bare TiN(100), surface N atom (bonded to 5 Ti, and to Al of the adsorbate; 0.1 Å above the adsorbate-free surface's top heavy atom) beside intact adsorbed AlMe2Cl, coverage 0.86 per nm² by r2SCAN ΔSCF on r2SCAN+rVV10 geometries (remark: its lab check passed, but had no case like this) => N 1s core-level binding energy relative to EF (calibrated against one experimental peak) 397.22 eV, EB(N 1s) − EB(substrate N 1s) 0.00 eV, N 1s XPS shift due to initial-state effects, measured from the substrate's own peak -0.13 eV, core-hole screening contribution to the N 1s BE shift relative to the substrate signal 0.13 eV
a-ZrO2, reaction Zr-O + H2 → Zr-H + H-O of one molecule with one Zr-O bond, at one 2.16 Å bond selected for low product energy, attacked Zr coordinated by 6 O, leaving O by 3 Zr, Zr–O–Zr angles of 101° and 102° to the breaking bond by PBE0-D3(BJ) on r2SCAN+rVV10 geometries (remark: the same calculation in r2SCAN+rVV10 missed its lab check on reaction energies; a learned potential made the glass; other bonds change too; the search is unsure in glasses with a metal; the attacked bond doesn't fully break; includes a lasting rearrangement of the glass) => reaction energy ΔE referenced to the isolated molecule and the bare glass, negative if favorable 0.18 eV
amorphous In-Ga-Zn oxide (In:Ga:Zn = 3:1:2), O atom (bonded to 2 In and 2 Zn at 2.04 to 2.15 Å), defect-free, quenched sample 6 by LAK on r2SCAN geometries (remark: such values missed their lab check; a learned potential made the glass) => ¹⁷O quadrupole coupling C_Q (eQV_zz/h) 2.60 MHz
H-covered Si(110) with one adatom bound to each topmost Si, etch step (*Si)(*SiH)2SiF + HF(g) → (*Si)(*SiH)SiF2 + *SiH2 (HF breaking the Si-Si chain bond), computational cell spanning 1.25 nm² in the surface plane by transition-state theory on rev-vdW-DF2//r2SCAN+rVV10 (remark: r2SCAN+rVV10 missed its lab check on barriers) => common logarithm of the rate in s⁻¹ per empty site for crossing the barrier from the gas at 1 Torr and 25 °C -20.6, common logarithm of the rate in s⁻¹ per empty site for crossing the barrier from the gas at 1 Torr and 250 °C -10.4, common logarithm of the rate in s⁻¹ per empty site for crossing the barrier from the gas at 1 Torr and 600 °C -4.9, common logarithm of the rate coefficient in s⁻¹ for crossing the barrier from the adsorbed state at 25 °C -15.4, common logarithm of the rate coefficient in s⁻¹ for crossing the barrier from the adsorbed state at 250 °C -3.7